We ran HSE06 on monoclinic ZnAl$_2$Te$_4$ in Pc and found that its computed electronic band gap is 2.52 eV.
When tetragonal Li$_5$OCl$_3$ in P4/mmm is calculated with HSE06, the computed electronic band gap is 6.71 eV.